{"compound": "LaLuO₃", "space_group": "P2₁/m", "method": "DFT (PBE)", "calculated density [g/cm³]": 8.230, "average nearest-neighbor distance ⟨d_NN⟩ [angstrom]": 2.242, "a [angstrom]": 5.881, "cell parameter along the b axis [angstrom]": 3.753, "c-axis length [angstrom]": 6.617, "β angle of the conventional unit cell [°]": 90.90}
{"compound": "Cd₂SeTe", "space_group": "P4/mmm", "method": "DFT (PBEsol)", "calculated density [g/cm³]": 7.210, "average nearest-neighbor distance ⟨d_NN⟩ [angstrom]": 2.913, "a [angstrom]": 4.119, "c-axis length [angstrom]": 5.855, "mean bond length between the Cd site and its 6 nearest neighbours [angstrom]": 2.918}